crystal  case  functional  remark  result
amorphous Al2O3 with 7.2 F atoms/nm²  Cl atom (bonded to Cl, and to Al of the surface) of intact adsorbed Cl2, 0.90 nm⁻² coverage  r2SCAN ΔSCF on r2SCAN+rVV10 geometries  not checked against measurements; one small patch, and a learned potential made the glass; the surface is metastable, as it has a lower form; less sure, as electrons probably drifted into a level that the hole pulls down  chemical shift ΔEb of the chlorine 2p3/2 binding energy relative to chlorine bonded to chlorine in Cl2 vapour -0.06 eV; core-hole relaxation part of ΔEB(Cl 2p3/2) w.r.t. Cl bound to a neighbouring Cl in gas-phase Cl2 -1.56 eV
aminated monoclinic HfO2(001) (bridging NH2: 3.8 nm⁻², bridging OH: 3.8 nm⁻²)  Cl atom (in ClMoO2; bonded to Mo) of the adsorbed product of the step N-H* + MoO2Cl2 → N-MoO2Cl* + HCl, 0.95 nm⁻² coverage  r2SCAN ΔSCF on r2SCAN+rVV10 geometries  not checked against measurements; the surface is metastable, as it has a lower form; the product may have lower forms  EB(Cl 2p3/2) − EB(Cl 2p3/2, Cl bonded to Mo in MoO2Cl2 gas) -3.37 eV; initial-state component of the Cl 2p3/2 binding energy shift with respect to Cl bound to Mo in gaseous MoO2Cl2 -2.08 eV; screening contribution to the Cl 2p3/2 binding energy shift with respect to Cl bound to Mo in gaseous MoO2Cl2 -1.29 eV
α-cristobalite SiO2(101) with 4.9 single silanols per nm²  Cl atom (bonded to Al; accepting 2 H bonds from O) of intact adsorbed AlEt2Cl, coverage 0.61 per nm²  HSE06 ΔSCF on r2SCAN+rVV10 geometries  not checked against measurements  core-level Cl 2p3/2 binding-energy shift (relative to Cl bonded to Al in gaseous AlEt2Cl) -0.66 eV
β-Si3N4(0001) with 6.0 NH2 and 6.0 NH per nm²  Cl atom (in Cl4H5HfN3Ta; bonded to Ta; Cl-Ta 2.40 Å) of the adsorbed product of the step Hf-N-H* + TaCl5 → Hf-N-TaCl4* + HCl (earlier: HfCl4 binds at N-H and loses Cl as HCl, then NH3 replaces the grafted group's Cl with NH2, releasing HCl (three times)), coverage 0.67 per nm²  r2SCAN ΔSCF on r2SCAN+rVV10 geometries  not checked against measurements; the product may have lower forms  Cl 2p3/2 binding energy shift with respect to the mean Cl bonded to Ta in the free TaCl5 molecule (5 atoms) -4.72 eV; initial-state part of the Cl 2p3/2 BE shift, referenced to Cl bonded to Ta in gaseous TaCl5, mean over 5 such atoms -3.88 eV; chlorine 2p3/2 shift, final-state (screening) part, relative to Cl bonded to Ta in gaseous TaCl5, averaged over 5 such atoms -0.84 eV
bare TiN(100)  Cl atom (bonded to Si, and to Ti of the surface; Cl-Si 2.35 Å, Cl-surface Ti 2.52 Å; one of 2 alike) of intact adsorbed SiMeCl3, coverage 0.86 per nm²  PBEsol ΔSCF on r2SCAN+rVV10 geometries  not checked against measurements; at best metastable, as a reacted form is lower  core-level Cl 2p3/2 binding-energy shift (relative to Cl bonded to Si in gaseous SiMeCl3, after adding the adsorbate-free surface's work function) -3.90 eV
bare Rh(111)  Cl atom (in Cl2Ti; bonded to Ti, and to Rh of the surface; one of 2 alike) of the adsorbed product of the step TiCl3* → TiCl2* + Cl* (earlier: TiCl4 dissociates at its bond to Cl), coverage 1.01 per nm²  RPBE ΔSCF on r2SCAN+rVV10 geometries  not checked against measurements; the product may have lower forms  ΔBE(Cl 2p3/2) vs. Cl bonded to Ti in TiCl4(g) (adsorbate-free surface work function Φ added) -2.49 eV
clean Ru(0001)  Cl atom (bonded to Nb, and to 2 Ru of the surface; one of 2 alike) of intact adsorbed NbCl5, 0.99 nm⁻² coverage  RPBE ΔSCF on r2SCAN+rVV10 geometries  not checked against measurements  ΔEB(Cl 2p3/2) + Φ(adsorbate-free surface), relative to the average over 5 Cl bonded to Nb in gaseous NbCl5 -1.97 eV